Computed values

Crystal; Space group; System; Functional; Remark; Result
MnCrTe2; Pmma; started as Pmma; HSEsol; -; maximum site-projected spin moment 4.261 Bohr magnetons
Al2Ga3InP2As4; P1; P1 order with 36% unlike pairs; HSE06; doubtful: it includes the strain energy of another functional's geometry; configurational energy relative to the ordered P1 structure containing 50% unlike pairs 1.969 meV atom⁻¹